DFT results

* Mg$_{4}$Cu$_{3}$ in No. 139: r2SCAN mean Bader charge on magnesium atoms 1.24 e, mean Bader charge on copper atoms -1.66 e